First-principles data

Formula & Method & Remark & Result \\
\hline
the reaction CH3NH2* → CH2NH2* + H* on Ru(10-11) & harmonic transition-state theory on RPBE//rev-vdW-DF2 & - & 200 °C forward rate constant, log10(k/s⁻¹) 5.2; 300 °C forward rate constant, log10(k/s⁻¹) 6.4; 400 °C forward rate constant, log10(k/s⁻¹) 7.3; log10 of the reverse rate constant in s⁻¹ at 300 °C, per site at unit coverages 5.8; log10 of the reactive uptake coefficient per gas-surface collision at T = 300 °C -4.2 \\
the reaction Mo(CH2CHCH2)Cp(CO)2* + O* → Mo(CH2CCH2)Cp(CO)2* + OH* on Mo(321) & harmonic transition-state theory on RPBE//rev-vdW-DF2 & the barrier may be far too high, as the path may not begin at the reactant's lowest pose; only an estimate, as no saddle converged & log10 k_fwd (s⁻¹ per site, unit coverages) at 200 °C -1.3; log10 k_fwd (s⁻¹ per site, unit coverages) at 300 °C 1.4; log10 k_fwd (s⁻¹ per site, unit coverages) at 400 °C 3.3; log10 of the reverse rate constant in s⁻¹ at 300 °C, per site at unit coverages 2.0 \\